First-principles data

| formula | theory | shortest distance to an W atom at the transition state of the lowest-barrier hop [Å] | height h at the TS of the most favorable hop, above the top atom of the clean surface [Å] | q_Bader at the saddle point of the easiest hop [e] | unsigned Hirshfeld spin moment of the adatom in the transition state for the easiest hop [μB] |
|---|---|---|---|---|---|
| single In atom adsorbed on clean WC(0001) with W as the outermost layer | r²SCAN+rVV10 | 2.94 | 2.61 | 0.27 | 0.00 |